Computed values

## gaseous V(NtBu)Et3
PBE0-D3(BJ) results
V-N distance (centre to ligand): 1.607 Å
V-C distance (centre to ligand): 2.011 Å
intrinsic atomic orbital charge on the central V: 1.19 e
Bader charge on the central V: 1.82 e

## gaseous V(NH2)4⁻, triplet, anion of: tetraamidovanadium
ωB97X-D3(BJ) results
V-N distance (center to ligand): 1.970 Å
smallest N-V-N angle: 100 degrees
largest N-V-N angle: 131 degrees

## gaseous V(NH2)4, name: tetraamidovanadium
ωB97X-D3(BJ) results
V-N distance (center to ligand): 1.848 Å
smallest N-V-N angle: 106 degrees
largest N-V-N angle: 117 degrees

## gaseous V(NMe2)4⁺, singlet, cation of: tetrakis(dimethylamido)vanadium
ωB97X-D3(BJ) results
V-N distance (center to ligand): 1.793 Å
smallest N-V-N angle: 108 degrees
largest N-V-N angle: 111 degrees